First-principles data

At the HSE level, ilmenite-type MnGeO3 (R-3) (at 20 GPa) shows a theoretical band gap of 3.92 eV.
According to GGA-PBE, La2PtTiO6 (P4/mmm) (at 6 gigapascals) has a theoretical band gap of 0.00 eV.
At the HSE06@PBE level, Cs4HfSnCl12 (R-3m) (under biaxial strain of +3% in the (10-10) plane) shows a theoretical band gap of 4.32 eV.
According to HSE06@PBE, Cs2NaYCl6 (cesium sodium yttrium chloride) (Fm-3m) has a theoretical band gap of 6.69 eV.
At the BLYP level, HfZr2Ti3N6 (C2/m) (under biaxial strain of -1.5% in the (001) plane, other dimensions fixed) shows a theoretical band gap of 0.00 eV.
At the optB88-vdW level, Nb3W2Si3 (P63/mcm) (using the Zr3W2Si3 cell parameters) shows a theoretical band gap of 0.00 eV.
According to r²SCANh, Au4NF (P-43m) has a theoretical band gap of 0.63 eV.
At the PW91 level, Cs2TeSe2 (Cmc21) (under uniaxial strain of +1.6% in the [010] direction) shows a theoretical band gap of 0.81 eV.
According to HSE06@PBE, an ultrathin sheet of Sn2NBr (uniaxially strained in-plane by +0.8%, normal to a shortest lattice vector) has a theoretical band gap of 1.09 eV.
According to DFT-LDA, SnGe3 (P-3m1) (under biaxial strain of +1.6% in the (0001) plane, other dimensions fixed) has a theoretical band gap of 0.00 eV.
At the PBE0@PBE level, Ge2NF (Aem2) (at 4.5 gigapascals) shows a theoretical band gap of 1.53 eV.
At the GGA-PBE level, GaSc7N8 (Pmm2) shows a theoretical band gap of 2.40 eV.